First-principles data

According to GGA-PBEsol, a Vac_Se^0 center (site 1 of 2) in orthorhombic Zn2SSe (Pmc21, no. 26) (32-atom supercell, elemental reference states) has a formation enthalpy of 3.20 eV.
According to BLYP, a P_Al^0 center (site 1 of 2) in rhombohedral InAl2BP4 (R3m, no. 160) (32-atom supercell, elemental reference states) (remark: doubtful: it includes the strain energy of another functional's geometry) has a formation enthalpy of 3.35 eV.
At the HSE level, a Cl_i^0 center in vacancy-ordered double perovskite Rb2ZrCl6 (36-atom supercell, elemental reference states) (remark: doubtful: it includes the strain energy of another functional's geometry) shows a formation enthalpy of 1.57 eV.
According to HSE, an Au_Si^0 center in hexagonal LaAuSi (P63mc, no. 186) (24-atom supercell, elemental reference states) (remark: doubtful: it includes the strain energy of another functional's geometry) has a formation enthalpy of 0.82 eV.
According to DFT-LDA, a neutral F interstitial in In4GaN5 (R3m) (30-atom cell, from the pure elements) (remark: doubtful: it includes the strain energy of another functional's geometry) has a formation enthalpy of -1.38 eV.
At the SevenNet-0 (machine-learned potential) level, an As_Bi^0 center in rhombohedral Bi2AsSe (R-3m, no. 166) (28-atom supercell, elemental reference states) (remark: doubtful: it relaxed to a cell whose proportions differ from the given one's by over 8%) shows a formation enthalpy of -0.27 eV.
According to r2SCAN+rVV10, a Fe_Li^0 center (site 4 of 4) in monoclinic Li4NbFe3O12 (P2, no. 3) (40-atom supercell, elemental reference states) (remark: not the ground state; doubtful: it includes the strain energy of another functional's geometry) has a formation enthalpy of -0.51 eV.
At the HSE level, a N_P^0 center (site 2 of 2) in rhombohedral In3N2P (R3, no. 146) (24-atom supercell, elemental reference states) (remark: doubtful: it includes the strain energy of another functional's geometry) shows a formation enthalpy of 0.24 eV.
According to r²SCAN, a Vac_P^0 center (site 2 of 4) in rhombohedral In5Ga3P4As4 (R3m, no. 160) (48-atom supercell, elemental reference states) has a formation enthalpy of 3.11 eV.
At the GGA-PBEsol level, a neutral Ti vacancy in HfTi3C2 (P-3m1) (36-atom cell, from the pure elements) shows a formation enthalpy of 4.63 eV.
According to OFR2, a neutral Sc-on-Ga antisite (next to 5 Ga, 5 Ni and 2 Sc) in ScNi5Ga7 (C2) (26-atom cell, from the pure elements) (remark: doubtful: it includes the strain energy of another functional's geometry) has a formation enthalpy of 0.11 eV.
At the GGA-PBEsol level, a Vac_Y^0 center in cubic YAg5 (F-43m, no. 216) (24-site supercell, μ_Ag at the Ag-rich limit) shows a formation enthalpy of 2.09 eV.
At the PET-OMat-S (machine-learned potential) level, a Vac_Mn^0 center (site 2 of 2) in tetragonal Mn3Ge (I4/mmm, no. 139) (32-site supercell, μ_Mn at the Mn-rich limit) shows a formation enthalpy of 1.37 eV.
At the HSE level, a neutral H interstitial in Cu8Sb (I4/mmm) (27-atom cell, Cu-rich) (remark: doubtful: it includes the strain energy of another functional's geometry) shows a formation enthalpy of 0.43 eV.
At the r²SCAN level, a Mn_Co^0 center (next to 3 Ga and 5 Mn) in trigonal Mn2Co3Ga (P-3m1, no. 164) (36-atom supercell, elemental reference states) shows a formation enthalpy of 0.67 eV.
At the PET-OMat-S (machine-learned potential) level, an As_P^0 center (site 3 of 4) in monoclinic InGa7P7As (Cm, no. 8) (32-atom supercell, elemental reference states) shows a formation enthalpy of 0.21 eV.
According to GAM, a He_i^0 center in trigonal Pd2SnSe3 (P-3, no. 147) (36-atom supercell, elemental reference states) (remark: doubtful: it includes the strain energy of another functional's geometry) has a formation enthalpy of 0.98 eV.
At the r2SCAN+D3(BJ)-ATM level, a neutral As vacancy in NaSeAsS (Cc) (32-atom cell, from the pure elements) (remark: doubtful: it includes the strain energy of another functional's geometry) shows a formation enthalpy of 1.95 eV.
According to mBEEF, a Vac_Ga^0 center (site 3 of 3) in orthorhombic Ga6Al2As7Sb (Pmm2, no. 25) (32-atom supercell, elemental reference states) (remark: doubtful: it includes the strain energy of another functional's geometry) has a formation enthalpy of 3.45 eV.
According to GGA-PBEsol, a Vac_Ni^0 center in rhombohedral Ni2Se3 (R-3c, no. 167) (30-site supercell, μ_Ni at the Ni-rich limit) has a formation enthalpy of 1.13 eV.
At the r2SCAN+D3(BJ) level, a H_i^0 center in orthorhombic Sr5Sn3 (Fmmm, no. 69) (32-site supercell, μ_Sn at the Sn-rich limit) shows a formation enthalpy of -0.89 eV.
At the GGA-PBEsol level, a Ga_Pt^0 center in orthorhombic Hf4PtGa3 (Pmm2, no. 25) (32-atom supercell, elemental reference states) shows a formation enthalpy of 1.04 eV.
At the MACE-MPA-0 (machine-learned potential) level, a Vac_Bi^0 center in rhombohedral K4CdBi2 (R-3m, no. 166) (28-atom supercell, elemental reference states) shows a formation enthalpy of 1.20 eV.
According to r2SCAN+SOC, a Vac_Si^0 center (next to 6 Ir and 3 Ti) in trigonal TiIrSi (P31m, no. 157) (27-atom supercell, elemental reference states) (remark: doubtful: it includes the strain energy of another functional's geometry) has a formation enthalpy of 2.39 eV.
At the HSE level, a Vac_Rh^0 center (site 2 of 3) in tetragonal La2MnRh4Ge3 (P-4m2, no. 115) (30-atom supercell, elemental reference states) (remark: not the ground state; doubtful: it includes the strain energy of another functional's geometry) shows a formation enthalpy of 2.54 eV.
According to r2SCAN+rVV10, a neutral O interstitial in NaFeAlH6 (P312) (72-atom cell, from the pure elements) has a formation enthalpy of -1.73 eV.
According to HSE, a Vac_O^0 center in monoclinic K2H2MnOF5 (P21/m, no. 11) (44-atom supercell, elemental reference states) (remark: not the ground state; doubtful: it includes the strain energy of another functional's geometry) has a formation enthalpy of 3.38 eV.
According to r²SCAN, a neutral Pt-on-Ga antisite in Sr3PtGa3Ge2 (P31m) (27-atom cell, from the pure elements) has a formation enthalpy of -0.30 eV.
According to GGA-PBEsol, a Ru_Rh^0 center in tetragonal TaRu2Rh (P4/mmm, no. 123) (32-atom supercell, elemental reference states) has a formation enthalpy of 0.61 eV.
According to SOGGA11, a Vac_Al^0 center (12-fold site) in orthorhombic Ca2PdCuAl4 (Amm2, no. 38) (32-atom supercell, elemental reference states) (remark: doubtful: it includes the strain energy of another functional's geometry) has a formation enthalpy of 1.58 eV.
At the rMS-RPBEl level, a Va_V^0 center in tetragonal VMo5Ge2 (P-4m2, no. 115) (32-atom supercell, elemental reference states) (remark: doubtful: it includes the strain energy of another functional's geometry) shows a formation enthalpy of 2.80 eV.
At the r²SCAN level, a neutral Cu-on-As antisite in Cu3AsSe4 (Pmn21) (32-atom cell, from the pure elements) shows a formation enthalpy of 0.01 eV.